Simulation summary

Co2La (P6/mmm), (11-20)-oriented surface, 7.8 Å slab by GGA-PBEsol → surface formation energy 1.68 J m⁻²
Ga7Zn5La (C2), neutral vacancy on the Ga sublattice (next to 5 Ga, 2 La and 5 Zn), 26-site supercell by HSE12s → density of states within about 0.4 eV of the Fermi energy 0.288 states/eV per atom
Al8Ni3 (C2/m), Cu-for-Ni substitution (next to 12 Al), 1 out of 9 by r²SCAN → a 8.488 Å, cell length b 3.735 Å, unit-cell parameter c 9.818 Å, average distance from the impurity site to the 12 nearest atoms 2.707 Å, relative change in mean atomic volume 0.793 %
InP, (100) slab, ~14 Å thick, outermost P replaced by N by HSE → computed band gap 0.80 eV
MgRhCuSn (F-43m) by WC → density of states within about 0.4 eV of the Fermi energy 0.417 states/eV per atom
FeCoPt4Ni6 (Immm) by GGA-PBEsol → atomic volume 12.2 Å³ per atom
CrNa3O4 (I-42m), (100)-oriented surface, 5.0 Å slab by r²SCAN → magnetic moment 0.12 μ_B/atom
Bi2In5Te (Fmm2), neutral vacancy on the Bi sublattice, 32-atom simulation cell, with respect to the elemental phases by GGA-PBEsol → formation energy 0.74 eV